DFT results

r2SCAN gives Cu₂TiP in I4₁/amd a bulk modulus of 168 GPa.
r2SCAN+U+rVV10 gives cobalt hydroxide in C2/m a calculated least direct gap of 3.20 eV.
r2SCAN gives FePd10B3 in Fm-3m a volume of 13 Å³/atom.
r2SCAN predicts that a (303̄1)-oriented surface of CoFe₄Th in P6̄m2 has a surface energy of 2.0 J/m2.